* K3Ag(SO4)2 (P-3m1): r²SCAN electron effective mass in the ab plane 0.57 mₑ, electron effective mass along c 0.81 mₑ
* Pb5RaS6 (C2/m, monoclinic): r2SCAN+rVV10 effective mass of electrons at an angle of 15° to the crystallographic c axis 0.20 mₑ, me* along b 0.28 mₑ, mn* at 15° to the bc-plane normal 0.35 mₑ